DFT results

Within r²SCAN, VNi₉Sb₂ in P4/mmm is found to have a states at the Fermi level of 0.59 per eV per atom. Within r²SCAN, ZrTaFe in Imma is found to have a sizes of spin moments (with spin-orbit coupling, Fe) of 2.12 μB. Within r²SCAN, Sc2Rh3Pt3 in Pmmm is found to have a mean Bader basin volume (Sc) of 9.1 Å³, a mean Bader basin volume (Rh) of 16.1 Å³ and a mean Bader basin volume (Pt) of 18.4 Å³. Mg₂PtZn in I4̄m2 was studied in r²SCAN, where its field gradient Vzz (Zn) equals -3.02 ×10²¹ V/m², its field gradient's asymmetry (Zn) equals 0.00, its quadrupole coupling size (Zn) equals 8.91 MHz and its highest NQR line (Zn) equals 2.67 MHz. La3AuZn2 in P4/mmm was studied in r²SCAN, where its field gradient Vzz (Zn) equals 1.08 ×10²¹ V/m², its field gradient's asymmetry (Zn) equals 0.00, its quadrupole coupling size (Zn) equals 3.19 MHz and its highest NQR line (Zn) equals 0.958 MHz. Within r²SCAN+rVV10, Rb4IBr3 in I4/mmm is found to have an electron density of states mass of 0.37 m_e, an effective density of conduction states at 300 K of 5.7e+18 per cm³, a distance to the next conduction band of 0.92 eV, a hole mass of 2.8 m_e, a hole density of states mass of 7.7 m_e and an effective density of valence states at 300 K of 5.3e+20 per cm³. Within r²SCAN, CrMn₂Pt₉ in P4/mmm is found to have a log moment slope with log volume of 0.52 and a hydrostatic bulk modulus of 232 GPa. Within r²SCAN+rVV10 shifted to the HSE06 gap, Cu3NbTe3S in R3m is found to have a refractive index at long wavelengths of 3.02, an electronic permittivity of 9.11, a refractive index at 589 nm of 3.66, a birefringence at long wavelengths of 0.165, a birefringence at 589 nm of 0.269 and an onset of direct absorption at 1 per μm of 2.25 eV. NaLi₂TlI₄ in I4̄2m was studied in r²SCAN+SOC, where its valence spin splitting equals 60 meV, its conduction spin splitting equals 25 meV and its conduction spin splitting coefficient α equals 0.33 eV Å. NaH₄F₅ in I4₁/a was studied in r²SCAN, where its field gradient Vzz (Na) equals -0.189 ×10²¹ V/m², its field gradient's asymmetry (Na) equals 0.00, its quadrupole coupling size (Na) equals 0.474 MHz, its highest NQR line (Na) equals 0.237 MHz, its field gradient Vzz (H) equals 2.86 ×10²¹ V/m² and its field gradient's asymmetry (H) equals 0.01. Hf4SbAs2P in P-6m2 was studied in r²SCAN, where its plasma frequency equals 2.62 eV, its rms Fermi velocity equals 4.76 ×10⁵ m/s, its resistivity times mean free path equals 38.0 ×10⁻¹⁶ Ω m², its lowest plasma frequency equals 1.96 eV, its highest plasma frequency equals 2.90 eV and its resistivity times mean free path along best axis equals 31.5 ×10⁻¹⁶ Ω m². Li₄Co₃Fe(PO₄)₄ in Pm was studied in r²SCAN+U, where its nearest neighbours (P–O) equals 1.52 Å, its nearest neighbours (Fe–O) equals 2.05 Å, its nearest neighbours (Co–O) equals 2.06 Å and its nearest neighbours (Li–O) equals 2.06 Å.